Crystal	System	Method	Remark	O K-edge XANES peak height (absolute cross section, peak 1 of 3) [Mb]	σ_peak (O K-edge, 2nd of 3 peaks) [Mb]	Absolute height of the 3rd of 3 oxygen K-edge absorption peaks [Mb]
amorphous InGaZnO4 generated with a cooling rate of 270 K/ps	O atom (neighbours Ga at 1.85 Å (which has 4 O), In at 2.06 Å (5 O), In at 2.14 Å (6 O)), defect-free, melt-quenched sample 5, broadened by 1 eV, energy scale aligned to the experimental peak of ZnO	r2SCAN with a full core hole	not checked against measurements; a learned potential made the glass	0.91	0.98	0.39